{"formula": "CaMgS2", "sg": "R-3m", "xc": "HSE06 hybrid DFT", "volume [Å³/atom]": 20}
{"formula": "Ti2CBi", "sg": "C2/m", "xc": "r2SCAN+rVV10", "volume [Å³/atom]": 17}
{"formula": "BaSc2OsGe", "sg": "P4/nmm", "xc": "r2SCAN meta-GGA", "volume [Å³/atom]": 24}
{"formula": "Mn2AlC", "sg": "P63/mmc", "xc": "r2SCAN meta-GGA", "volume [Å³/atom]": 11}
{"formula": "AcNiAl", "sg": "P4/nmm", "xc": "r2SCAN meta-GGA", "volume [Å³/atom]": 24}
{"formula": "BiRhO3", "sg": "Cmcm", "xc": "HSE06 hybrid DFT", "volume [Å³/atom]": 12}
{"formula": "La2LuZr4S10", "sg": "Cm", "xc": "r2SCAN meta-GGA", "volume [Å³/atom]": 21}
{"formula": "Pb7TcS24", "sg": "Cm", "xc": "r2SCAN+rVV10", "volume [Å³/atom]": 25}
{"formula": "OsAsP", "sg": "Pmn21", "xc": "r2SCAN meta-GGA", "volume [Å³/atom]": 16}
{"formula": "Rh6Au2Zn6Te", "sg": "P-4m2", "xc": "r2SCAN meta-GGA", "volume [Å³/atom]": 15}
{"formula": "CuAlTe2", "sg": "P-4m2", "xc": "r2SCAN+rVV10", "volume [Å³/atom]": 27}
{"formula": "Lu8Zr7N6", "sg": "R3m", "xc": "r2SCAN meta-GGA", "volume [Å³/atom]": 18}